Simulation summary

Formula  Symmetry  System  Functional  Substitution energy E_sub [eV]
MgO  Fm-3m  As substituting for Mg, 1 in 27  r²SCAN  9.04